DFT results

Formula & Space group & System & Method & Remark & E_surf [J/m^2] \\
\hline
MgNiSi & Pnma & (010) surface, 9.9 Å film & PBEsol & - & 1.56 \\
La5Ir2 & C2/c & (001) surface, 10.9 Å film & PBEsol & - & 1.03 \\
tetragonal InRh5Ta4 & P4/mmm, no. 123 & (110) surface plane, film thickness 6.1 Å & MACE-MPA-0 (machine-learned potential) & - & 2.05 \\
hexagonal Al2C & P6_3/mmc, no. 194 & (10-10) surface plane, film thickness 13.5 Å & r2SCAN & - & 1.27 \\
tetragonal ZnHg2Cd2Se5 & I-4m2, no. 119 & (100) surface plane, film thickness 8.5 Å & r2SCAN & - & 0.28 \\
Ti2Nb & I4/mmm & (001) surface, 8.7 Å film & HSE06 & doubtful: it includes the strain energy of another functional's geometry & 1.62 \\
hexagonal Sn5NiY3 & P-62m, no. 189 & (10-10) surface plane, film thickness 13.3 Å & HSE06 & doubtful: it includes the strain energy of another functional's geometry & 0.54 \\
tetragonal Ni3PtFe3Mn & P4mm, no. 99 & (110) surface plane, film thickness 9.2 Å & PBEsol & - & 2.44 \\
monoclinic BiKO2 & C2/c, no. 15 & (100) surface plane, film thickness 12.8 Å & LDA & - & 0.72 \\
Zr2PdH2 & I4/mmm & (100) surface, 7.9 Å film & PET-MAD-S 1.6 (machine-learned potential) & - & 1.78 \\
tetragonal AlNaSe2 & I4/mcm, no. 140 & (100) surface plane, film thickness 11.3 Å & SevenNet-l3i5 (machine-learned potential) & - & 0.11 \\
CaLa4Zn5 & P4/mmm & (110) surface, 7.8 Å film & HSE06 & doubtful: it includes the strain energy of another functional's geometry & 0.80 \\